We ran r2SCAN+D3(BJ) on monoclinic Hf2PSe2 (C2/m) and found that its volume is 22 Å³ per atom.

We ran LDA on a neutral native platinum interstitial in monoclinic Ca3Pt2Ge3 (P21/m) (32-atom host supercell, chemical potentials taken from the elemental phases) (remark: doubtful: it includes the strain energy of another functional's geometry) and found that its defect formation enthalpy ΔHf is 0.2 eV.